Calculated properties

## Hf4AlC2Te (space group P-6m2, hexagonal), neutral Hf vacancy defect (Vac_Hf) (site 1 of 2), 32-atom cell, chemical potentials of the pure elements
HSE06 results
remark: doubtful: it includes the strain energy of another functional's geometry
ΔE_f: 3.91 eV

## Sc3Ir2In3 (space group P-62m, hexagonal), neutral Sc-on-Ir antisite defect (Sc_Ir), 24-atom cell, chemical potentials of the pure elements
HSE06 results
remark: doubtful: it includes the strain energy of another functional's geometry
ΔE_f: 2.32 eV

## HfTaSe2Te2 (space group P-1), neutral Te-on-Se antisite (next to 2 Hf and 1 Ta), 24-atom cell, from the pure elements
HSE06+D3(BJ) results
remark: doubtful: it includes the strain energy of another functional's geometry
ΔE_f: 0.69 eV

## Cd3ZnO4 (space group Cmmm, orthorhombic), neutral O vacancy defect (Vac_O) (next to 4 Cd and 2 Zn), 32-atom cell, chemical potentials of the pure elements
MACE-MPA-0 (machine-learned potential) results
ΔE_f: 3.15 eV

## CaMg5Y4 (space group P4/mmm, tetragonal), neutral Y-on-Mg antisite defect (Y_Mg) (site 2 of 3), 40-atom cell, chemical potentials of the pure elements
HSE06 results
remark: doubtful: it includes the strain energy of another functional's geometry
ΔE_f: 0.98 eV

## MoCr4Ir (space group F-43m), neutral Mo vacancy, 24-atom cell, from the pure elements
PBEsol results
ΔE_f: 3.82 eV

## Ge5Si4C (space group Cm, monoclinic), neutral native Si interstitial (Si_i), 30-atom cell, chemical potentials of the pure elements
PBEsol results
remark: doubtful: a reported test of magnetic order or of stability may not show what is said of it
ΔE_f: -1.34 eV

## Ta7NbC4 (space group P3m1), neutral Ta vacancy (site 2 of 7), 48-atom cell, from the pure elements
PET-OMat-S (machine-learned potential) results
ΔE_f: 4.41 eV

## NbPd6Cu (space group P4/mmm, tetragonal), neutral Nb vacancy defect (Vac_Nb), 32-atom cell, chemical potentials of the pure elements
optB88-vdW results
remark: doubtful: it includes the strain energy of another functional's geometry
ΔE_f: 3.08 eV

## HfTaSe4 (space group P-3m1), neutral Ta-on-Hf antisite, 36-atom cell, from the pure elements
mBEEF results
remark: doubtful: it includes the strain energy of another functional's geometry
ΔE_f: 2.12 eV

## RuRh3Al4 (space group Pmmm, orthorhombic), neutral interstitial O (O_i), 32-atom cell, chemical potentials of the pure elements
SCAN+rVV10 results
remark: doubtful: it includes the strain energy of another functional's geometry
ΔE_f: 0.66 eV

## Cs2FeNiC6N6 (space group Fm-3m, cubic), neutral N vacancy defect (Vac_N), 32-atom cell, chemical potentials of the pure elements
HSE06 results
remark: doubtful: it includes the strain energy of another functional's geometry
ΔE_f: 6.03 eV